First-principles data

| Formula | Case | Theory | Remark | Conduction band minimum below the vacuum level [eV] |
|---|---|---|---|---|
| SnS<sub>2</sub> | freestanding sheet | HSE | - | 4.88 |
| MoSTe | freestanding sheet | RPBE | doubtful | 3.34 |
| WCrO<sub>6</sub> | freestanding sheet | GGA-PBE | doubtful | 8.07 |
| CdI2 | sheet, +1% biaxial strain in its plane | GGA-PBEsol | - | 3.86 |